Crystal	Case	Theory	Summed IAO partial charge of the outer waters [e]
[Mg(C6H4O2)(H2O)4](aq)	octahedral, singlet, ligand bound by 2 phenolic O; ligand, in any protonation state: catecholate	ωB97M-V/SMD//B3LYP-D4 with 12 explicit outer waters	-0.05
aqueous species WO3(O2)²⁻	roughly trigonal bipyramidal, singlet, ligand bound by 2 O; ligand, in any protonation state: peroxide	ωB97M-V/SMD//B3LYP-D4 with 12 explicit outer waters	-0.56
aqueous [Co(C2H3O3)(H2O)4]⁺	octahedral, quartet, ligand bound by 1 alcohol OH and 1 carboxyl O, protonated at coordinated alcohol O; ligand, in any protonation state: glycolate	ωB97M-V/SMD//B3LYP-D4 with 12 explicit outer waters	0.35
aqueous-phase [Zn(C4H4O6)(OH)(H2O)4]−	octahedral, singlet, ligand bound by 1 carboxyl O, protonated at alcohol O ×2; ligand, in any protonation state: L-tartrate	ωB97M-V/SMD//B3LYP-D4 with 12 explicit outer waters	-0.23